Computed values

Formula  Symmetry  Case  Functional  Remark  Result
cubic TiCo  Pm-3m  -  DFT (r2SCAN)  -  density of states within about 0.4 eV of the Fermi level 0.630 states/eV per atom; spin polarisation near the Fermi level 64.65 %; largest spin moment on one atom 1.277 μB
Co2NiSi6  P-3m1  Al substituting for Ni, 1 in 4  DFT (PBE)  doubtful  density of states within about 0.4 eV of the Fermi level 0.242 states/eV per atom
Sn2Si4C5Ge  Cm  neutral C interstitial, 36-atom cell  r²SCAN+D3(BJ)-ATM+SOC  -  density of states within about 0.4 eV of the Fermi level 0.103 states/eV per atom
cubic ZrCu2Cd  Fm-3m  substitutional zinc impurity at the copper site, 1 in 16  DFT (PBE)  -  density of states within about 0.4 eV of the Fermi level 0.371 states/eV per atom
cubic PdSe2  Pa-3  -  WC  -  density of states within about 0.4 eV of the Fermi level 0.549 states/eV per atom
orthorhombic InAu3O2  Pmma  -  DFT (PBE)  -  density of states within about 0.4 eV of the Fermi level 0.182 states/eV per atom
monoclinic Sn4S5TeSe2  Cm  substitutional antimony impurity at the sulfur site (site 4 of 4), 1 in 10  DFT (r2SCAN)  -  density of states within about 0.4 eV of the Fermi level 0.164 states/eV per atom
Mo  Im-3m  Fe substituting for Mo, 1 in 32  DFT (PBEsol)  -  density of states within about 0.4 eV of the Fermi level 0.665 states/eV per atom; spin polarisation near the Fermi level 3.82 %; net spin moment of the cell 2.894 μB; largest spin moment on one atom 2.372 μB
trigonal ZrNb5CN5  P3m1  -  MS2  -  density of states within about 0.4 eV of the Fermi level 0.275 states/eV per atom
orthorhombic IrRuO4  Cmmm  -  LAK  -  density of states within about 0.4 eV of the Fermi level 0.466 states/eV per atom
orthorhombic NbW3S8  Pmm2  substitutional tellurium impurity at the sulfur site (site 3 of 4), 1 in 16  GFN1-xTB (tight binding)  -  density of states within about 0.4 eV of the Fermi level 0.292 states/eV per atom
orthorhombic CoAuSi2  Pmn2_1  -  WC  doubtful: the average over energy may be far from the value at the Fermi level itself, and can even change the other way  density of states within about 0.4 eV of the Fermi level 0.357 states/eV per atom
trigonal Cu3Ni3Se5S  P3m1  -  DFT (r2SCAN)  -  density of states within about 0.4 eV of the Fermi level 0.536 states/eV per atom; energy of mixing from CuNiS2 and CuNiSe2 in the P3m1 structure 0.677 meV/atom
trigonal NbSi2C3  P3m1  substitutional boron impurity at the carbon site (next to 1 Nb and 3 Si), 1 in 12  rSCAN  -  density of states within about 0.4 eV of the Fermi level 0.306 states/eV per atom
MgRuSn4  I4/mcm  Pt substituting for Ru, 1 in 4  DFT (PBE)  doubtful  density of states within about 0.4 eV of the Fermi level 0.365 states/eV per atom
monoclinic HfZr5N6  P2/m  -  DFT (PBE)  -  density of states within about 0.4 eV of the Fermi level 0.314 states/eV per atom
InAlSTe2  -  sheet  DFT (PBE)  -  density of states within about 0.4 eV of the Fermi level 0.301 states/eV per atom
C15 ZrV2  Fd-3m  Ti substituting for Zr, 25% Ti  AM05  -  density of states within about 0.4 eV of the Fermi level 1.720 states/eV per atom
rhombohedral MgSnAs2  R3m  -  PBE+D3(BJ)  doubtful  density of states within about 0.4 eV of the Fermi level 0.110 states/eV per atom
tetragonal WGe2  I4/mmm  -  optB88-vdW  -  density of states within about 0.4 eV of the Fermi level 0.274 states/eV per atom
ZrCoNiSi2  I-4m2  Hf substituting for Zr, 1 in 5  DFT (r2SCAN)  -  density of states within about 0.4 eV of the Fermi level 0.425 states/eV per atom; spin polarisation near the Fermi level 4.75 %; largest spin moment on one atom 0.883 μB
monoclinic Ta2Si3C5  Cm  substitutional nitrogen impurity at the carbon site (site 2 of 5), 1 in 15  DFT (PBE)  -  density of states within about 0.4 eV of the Fermi level 0.244 states/eV per atom
rhombohedral Si4CGe3  R3m  -  DFT (r2SCAN)  -  density of states within about 0.4 eV of the Fermi level 0.074 states/eV per atom
tetragonal Co2ZrSi2  I4/mmm  neutral cobalt vacancy, 25-atom cell  DFT (PBE)  -  density of states within about 0.4 eV of the Fermi level 0.581 states/eV per atom
CsMn2P2  I4/mmm  As substituting for P, 10% As  DFT (PBEsol)  -  density of states within about 0.4 eV of the Fermi level 0.668 states/eV per atom; spin polarisation near the Fermi level -59.48 %; net spin moment of the cell 17.77 μB; largest spin moment on one atom 1.818 μB
tetragonal HfTiN2  P4/mmm  substitutional tungsten impurity at the hafnium site, 12.5% W  DFT (LDA)  -  density of states within about 0.4 eV of the Fermi level 0.377 states/eV per atom
VNbO4  I41md  W substituting for Nb, 25% W  DFT (PBEsol)  -  density of states within about 0.4 eV of the Fermi level 0.438 states/eV per atom; spin polarisation near the Fermi level 50.97 %; net spin moment of the cell 8.643 μB; largest spin moment on one atom 1.349 μB
ThGa  Pnma  neutral Th vacancy (site 2 of 2), 32-atom cell  DFT (r2SCAN)  -  density of states within about 0.4 eV of the Fermi level 0.833 states/eV per atom
trigonal Ni6AuCu2Sn3  P-3m1  -  r²SCAN+rVV10  -  density of states within about 0.4 eV of the Fermi level 0.510 states/eV per atom
SbVTe2Se2  -  2D sheet  DFT (PBEsol)  -  density of states within about 0.4 eV of the Fermi level 0.517 states/eV per atom; spin polarisation near the Fermi level 38.49 %; largest spin moment on one atom 1.215 μB; energy of mixing from SbVSe4 and SbVTe4 as such sheets 3.516 meV/atom
monoclinic LaZr3Si4  Pm  under -0.75% of biaxial strain in the (001) plane (on the ordered crystal's own axes)  DFT (r2SCAN)  -  density of states within about 0.4 eV of the Fermi level 0.430 states/eV per atom
VSnTe4  P2/m  neutral Sn vacancy, 24-atom cell  rVV10  -  density of states within about 0.4 eV of the Fermi level 0.729 states/eV per atom; spin polarisation near the Fermi level 1.34 %; net spin moment of the cell 0.437 μB; largest spin moment on one atom 1.367 μB